Simulation summary

scalar-relativistic PBE0 run on free pair of neutral chlorine and manganese atoms, lowest electronic state found, classical scattering by the repulsive part of the potential, by centre-of-mass energy (remark: not checked against measurements) finished: momentum-transfer cross section (at 100 eV) = 3.08 Å², momentum-transfer cross section (at 300 eV) = 1.82 Å², momentum-transfer cross section (at 1000 eV) = 0.922 Å², momentum-transfer cross section (at 3000 eV) = 0.428 Å²
r²SCAN with spin–orbit coupling run on Sc2Ru12P7 [P-6], r2SCAN structure finished: mean Fermi velocity = 2.23 ×10⁵ m/s
r²SCAN with HSE06 band edges run on HZO (HfZrO4) [P-1], W incorporated on the Zr sublattice (W(Zr)), an ordered alloy (remark: a charge may not be stable; the carriers may be the host's own) finished: lowest stable charge = -2 e
transition-state theory on HSE06-D3(BJ)//r²SCAN+rVV10 run on a-Si3N4 with 4.3 NH2/nm² and 4.3 NH/nm², reaction N-H* + TaCl5 → N-TaCl4* + HCl, 1.16 nm² cell, gas at 10 Pa (remark: r2SCAN+rVV10 missed its lab check on sticking probabilities; includes a surface proton's move; its edge-sharing tetrahedra may be unusually reactive; one patch of a glass that a learned potential made; the slab has a lower form) finished: Arrhenius activation energy of the reaction from the adsorbed state (250 °C) = 0.98 eV, log10 of the rate constant of the reaction from the adsorbed state in s⁻¹ (250 °C) = 3.4
r²SCAN+rVV10 run on slab model of the orthorhombic Pca21 ZrO2 (010) surface (free-standing, 6 cation layers), polar axis c, with 2 × (O added as a peroxide) on each face per 27 Å² cell (remark: not checked against measurements) finished: mean bond length in cation layer 1 (counted from the surface, mean of both faces) = 2.118 Å, mean bond length in cation layer 2 (counted from the surface, mean of both faces) = 2.146 Å, mean bond length in cation layer 3 (counted from the surface, mean of both faces) = 2.148 Å
rev-vdW-DF2 run on reaction Co(tmeda)* → Co* + tmeda* on Co/Si-terminated CoSi(100), tmeda: tetramethylethylenediamine (remark: this method missed its lab check; DFT didn't follow the whole path) finished: activation barrier from the adsorbed reactant = 1.31 eV
r²SCAN+rVV10 run on vacancy-compensated Hf-doped zinc-blende Al0.67Sc0.33N (Hf on 18.8% and vacancies on 6.25% of cation sites), stress-free, one quasi-random Al20Sc16Hf9N48 cell finished: mean Bader charge of Sc = 1.87 e, mean Bader charge of Al = 2.48 e, mean Bader charge of Hf = 2.30 e, mean Bader charge of N = -2.09 e
RPBE//r²SCAN+rVV10 run on amorphous AlF3, reaction AlBr* + 2 F* → Al vacancy + AlF2Br(g) at a top Al atom (originally bonded to 5 F), 1.39 nm² cell (remark: not checked against measurements; one site of one small amorphous model) finished: desorption energy of the etch product = 2.25 eV
transition-state theory on HSE06-D3(BJ)//r²SCAN+rVV10 run on a-HfO2 with an OH site density of 6.7 sites/nm², reaction PH2(tBu) → C4H10P* + H* (by P-H scission, with the H going to the surface's O; PH2(tBu) = (tert-butyl)phosphine), 1.19 nm² cell, gas at 10 Pa (remark: r2SCAN+rVV10 missed its lab check on sticking probabilities; one patch of a glass that a learned potential made; other bonds change too) finished: Arrhenius activation energy of the reaction from the adsorbed state (250 °C) = 1.01 eV, log10 of the rate constant of the reaction from the adsorbed state in s⁻¹ (250 °C) = 2.5, log10 of the reverse rate constant in s⁻¹ (250 °C) = 11.4, log10 of the forward rate per site in s⁻¹, ignoring the reverse reaction (250 °C) = 0.6
r²SCAN on r²SCAN+rVV10 geometries run on bare RuAl (110) substrate, surface Ru atom (bonded to H, 6 Al and 4 Ru; level with the adsorbate-free surface's top heavy atom) beside intact adsorbed SiMe3(NMe2), coverage 1.00 per nm² finished: Bader charge of Ru (ground state) = -1.73 e, Bader charge of Ru (with the core hole, counting its charge) = -1.55 e
RPBE//r²SCAN+rVV10 run on rearranged model of amorphous InGaZnO4 with OH termination in which fluorine replaces 6.9 OH groups per square nanometer, removal of one surface atom as GaF3(g), 1.16 nm² cell (remark: not checked against measurements; an upper bound; one patch of a glass that a learned potential made) finished: removal energy (at the easiest site found, with any ligands taken from the surface) = 4.35 eV
LDA on r²SCAN+rVV10 geometries run on shorted FeCAP made of (111)-oriented Pca21 Hf0.5Zr0.5O2 and Ru(0001) electrodes, 6 cation planes thick, ordered alloy, hcp Ru strained to fit the film, abrupt single-domain model, polarization counted from cubic fluorite, with 1/2 N added for each outermost cation at its top interface, polarized toward the top interface (remark: not checked against measurements) finished: out-of-plane electric field in the film (negative if it opposes the polarization) = 1.9 MV/cm